Calculated properties

(211)-oriented Ca$_{3}$YZn$_{4}$ surface (space group Amm2, #38) by r²SCAN → surface energy 0.78 J/m²
V5Si3 (space group I4/mcm), (321) surface by r²SCAN → surface energy 2.66 J/m²
(111)-oriented orthorhombic perovskite SrNbO$_{3}$ surface by r²SCAN → surface energy 1.50 J/m²
(01$\bar{1}$2)-oriented BiMg$_{2}$FeO$_{6}$ surface (space group R3, #146) by r²SCAN → surface energy 0.89 J/m²